First-principles data

compound  symmetry  case  method  remark  result
3R-MoS2  R3m, #160  P substituting for Mo  DD-RSH-CAM  this method missed its lab check  ε(1-/0) − Ev 0.23 eV; Ec − ε(1-/0) 1.15 eV
a-In–Ga–Zn–O with cation ratio In:Ga:Zn = 5:1:3  -  Ga atom (bonded to 4 O; 2.22 Å from the defect) at interstitial H (charge -1; as H on metal; nearest metals In at 1.9 Å, In at 2.1 Å, Ga at 2.2 Å, Zn at 3.0 Å and Zn at 3.1 Å)  HSE06 on r²SCAN geometries  such values missed their lab check; a learned potential made the glass; usually not the lowest form at this charge  nuclear quadrupole coupling constant C_Q of ⁷¹Ga -13.9 MHz
rutile TiO2/GeO2 (001) superlattice  -  1 and 1 cation planes in turn, stress-free, space group Cmmm, the ideal rutile cell's axes a ≤ b  GGA-PBEsol  not checked against measurements  unit-cell dimension a 4.536 Å; lattice constant b 4.536 Å; lattice constant c 2.890 Å; Vf.u. 29.73 Å3; largest absolute difference between a cell angle and 90° 0.2 deg
first transition state of Ga-O bond breaking in the aqueous etching of Ga2O3 by HF (modeled with the Ga(OH)2(H2O)-OGa(OH)2(H2O) cluster)  -  3 further explicit waters, etchant at 1 mol/L, a path on which the metal first binds the new group; at this point: Ga-F forms  B3LYP-D4/C-PCM  -  gallium–oxygen separation along the bond to the leaving group 1.908 Å; abs(ν_imag) 102 cm^-1; forming Ga–F bond distance 2.695 Å; angle between the incoming and leaving groups at the reaction center 62 deg
adsorbed CH2NH2 on the Al-terminated γ-TiAl(110) surface  -  -  optB88-vdW//rev-vdW-DF2  the same calculation in rev-vdW-DF2 missed its lab check  formation energy relative to CH4(g), NH3(g) and H2(g) 0.55 eV
silanol-terminated SiO2 (α-cristobalite, (101) face) with 4.9 single ≡Si–OH sites per nm²  -  C atom (in C4H10AlO; bonded to 3 H and Al) of the adsorbed product of the step O-H* + AlMe2(OiPr) → O-AlMe(OiPr)* + CH4, coverage 0.61 per nm²  HSE06 ΔSCF on r²SCAN+rVV10 geometries  its lab check passed, but had no case like this; the product may have lower forms  C 1s binding energy (referenced to the vacuum level of the adsorbate-free surface, calibrated to one measured line) 289.09 eV
interstitial O in amorphous In-Ga-Zn oxide (In:Ga:Zn = 5:1:6)  -  at a site where it rests at charge 0 as a peroxide ion, with O bonded to Ga at 1.88 Å, In at 2.37 Å, and O bonded to Zn at 2.01 Å, Zn at 2.12 Å, In at 2.36 Å, Fermi level at the conduction band minimum, against ½O2  r²SCAN  a learned potential made the glass; not checked against measurements, and a related check on crystals missed; one site in one model  E^f (q = 0) 1.13 eV
WSi2(112) (tetragonal, Si termination) with Hf on one top-plane Si site  -  -  r²SCAN+rVV10 on rescaled rev-vdW-DF2 geometries  the same calculation in rev-vdW-DF2 missed its lab check on pure metals  substitutional formation energy E_form (Hf supplied by solid hafnium, Si removed to solid silicon) -0.16 eV; solute segregation energy (zero at the corresponding site 4.4 Å deep, negative where this site is more stable) -1.44 eV
metathesis reaction YCl3 + BH3 → YHCl2 + BH2Cl in the gas phase  -  -  collision-limit rate theory on PBE0-D3(BJ)//ωB97X-D3(BJ)  not checked against measurements; no saddle was found, and the real rate may be far lower; the pair may be trapped as a complex  log10 rate constant (upper bound, cm3 molecule-1 s-1, 100 °C, high-P limit) -26.1; log10 rate constant (upper bound, cm3 molecule-1 s-1, 200 °C, high-P limit) -22.2; log10 rate constant (upper bound, cm3 molecule-1 s-1, 300 °C, high-P limit) -19.6; log10 rate constant (upper bound, cm3 molecule-1 s-1, 400 °C, high-P limit) -17.8
wurtzite Ga0.75Sc0.25N doped with 50% Al on the cation sites  -  stress-free, one quasi-random Al24Sc12Ga12N48 cell  GGA-PBEsol  not checked against measurements  longitudinal wave velocity along the c axis at constant electric displacement 8.24 km/s
TiCl4 adsorbed on amorphous HfO2 with 6.7 OH per nm²  -  coverage 0.84 per nm², intact  RPA@PBEsol//r²SCAN+rVV10  not checked against measurements; one small patch, and a learned potential made the glass; a bond of the surface opens  energy of adsorption, negative when adsorption is favorable -2.07 eV
Ge on Sn's site beside a vacancy of S in free-standing monolayer 1T-SnS2  -  -  r²SCAN+rVV10  such values missed their lab check  ε(1+/2+) − Ev 0.60 eV; Ec − ε(1+/2+) 1.35 eV; defect level ε(+2/+1) with respect to the vacuum level -6.51 eV; ε(0/1+) − Ev 1.03 eV; Ec − ε(0/1+) 0.93 eV; defect level ε(+1/0) with respect to the vacuum level -6.09 eV
a free-standing (0001) film of 6 cation layers cut from hexagonal (P-3m1) La2O3  -  indexed on a 3.9 × 3.9 × 6.1 Å cell, bare  HSE06 on r²SCAN+rVV10 geometries  not checked against measurements; the k-mesh can miss a band edge  VBM depth below the mean vacuum level of the two faces 6.34 eV; mean electron affinity of the two faces 1.02 eV; computed band gap Eg (counting any surface states) 5.3 eV
polar o-phase of Hf0.5Zr0.5O2 (space group Pca2_1) doped with V at 12.5% of cation sites and charge-balanced by vacancies on 3.12% of cation sites  -  stress-free, one quasi-random Zr14Hf13V4O64 cell  GGA-PBEsol  linear only in small fields  average clamped static dielectric constant 34.4; clamped static relative permittivity along a (long axis) 27.5; b-axis static k value at fixed strain 31.2; low-frequency dielectric constant along [001], the polar axis, at constant strain 44.5
Mo(OH)Cl4 on the (321) surface of molybdenum  -  -  optB88-vdW//rev-vdW-DF2  the same calculation in rev-vdW-DF2 missed its lab check; some starts fell apart, so it may be short-lived  formation energy w.r.t. Mo(s) + HCl(g) + H2O(g) + H2(g) -7.65 eV
amorphous oxide of Ga and Zn in the atomic ratio 2:1  -  24 Zn atoms, defect-free, quenched sample 2  r²SCAN  such values missed their lab check; a learned potential made the glass  average magnitude of the ⁶⁷Zn quadrupole coupling constant C_Q over all Zn atoms 25.2 MHz; mean abs(C_Q) of ⁶⁷Zn (18 sites, Zn–O CN = 4) 24.4 MHz; mean abs(C_Q) of ⁶⁷Zn (5 sites, Zn–O CN = 5) 20.8 MHz
B3-type GaN with cation-site occupancies of 4.17% Ca and 4.17% Si  -  stress-free, one quasi-random Ga44Ca2Si2N48 cell  HSE06 on r²SCAN+rVV10 geometries  not checked against measurements  ΔE relative to wurtzite 33.5 meV per formula unit
gaseous CoCp(CNMe)⁺  -  quartet, cation of: (cyclopentadienyl)(methyl isocyanide)cobalt  ωB97X-D3(BJ)  -  Hirshfeld atomic charge of Co 0.43 e; sum of Hirshfeld atomic charges over the C5H5 ligand 0.19 e; Hirshfeld charge on the methyl isocyanide ligand 0.38 e; Hirshfeld Nα − Nβ for the Co atom 2.56; Cp spin population (Hirshfeld) 0.39; Hirshfeld spin population on the methyl isocyanide ligand 0.05
HfMoP  P-62m  r2SCAN structure  r²SCAN + Boltzmann transport with a constant mean free path  not checked against measurements  orbital MR (B ⊥ I, Bλ = 100 T nm, three-axis average) 3.1 %; orbital MR (B ⊥ I, Bλ = 1000 T nm, three-axis average) 72 %; ordinary (orbital) longitudinal magnetoresistance averaged over three axes at a field–mean-free-path product of 100 T nm 1.9 %; ordinary (orbital) longitudinal magnetoresistance averaged over three axes at a field–mean-free-path product of 1000 T nm 35 %
polar orthorhombic (Pca21) ZrO2 with Al on 6.25% of the cation sites and compensating vacancies on 1.56% of the O sites, with the dopants filling adjacent cation planes in turn, normal to the polar phase's b axis  -  stress-free, Zr30Al2O63 cell  HSE  not checked against measurements  computed band gap Eg (counting any defect levels) 5.3 eV
single Mo atom on suspended single-layer 1H-WS2 with one V_S in the top face  -  where it lands from below  r²SCAN+rVV10  this method missed its lab check  z coordinate relative to the sheet's mid-plane -3.01 Å
freestanding (10-10)-oriented film of wurtzite ZnO (P63mc, 6 cation layers thick)  -  2×1 cell, with 1 × (O added as a peroxide) on each face per 34 Å² cell  r²SCAN+rVV10  not checked against measurements  fraction of the bulk polar displacement present at the slab centre, along the bulk polar direction 100 %; magnitude of the cation off-centring relative to the anions, parallel to the surface, at the centre of the film 0.626 Å; mid-film cation–anion polar displacement (out-of-plane magnitude) 0.000 Å
(110) face of silicon in which every outermost atom carries one hydrogen atom  -  reaction Si-H* + SnCl4 → Si-SnCl3* + HCl, 1.25 nm² cell  r²SCAN+rVV10  -  newly formed Sn-Si bond length in the product 2.61 Å
amorphous oxide of In and Zn in the atomic ratio 1:2  -  O atom (bonded to 2 In and 2 Zn; 2.77 Å from the defect) at interstitial H (charge -1; as H on metal; nearest metals In at 1.9 Å, In at 1.9 Å, In at 3.1 Å, Zn at 3.1 Å and Zn at 3.2 Å)  LAK on r²SCAN geometries  such values missed their lab check; a learned potential made the glass; usually not the lowest form at this charge  electric quadrupole coupling constant C_Q of the O-17 nucleus 2.50 MHz